- C14H18Cu2N2O14 (P-1), (01-1) slab, outermost layer H (out of HO), subsurface HO, 2 H, 2 H, O (out of HO) and H: r2SCAN+rVV10 surface formation energy 0.23 J/m^2